With r2SCAN with spin-orbit coupling, we obtain for MgPdTe in F-43m a band gap by r2SCAN with spin-orbit coupling of 0.00 eV.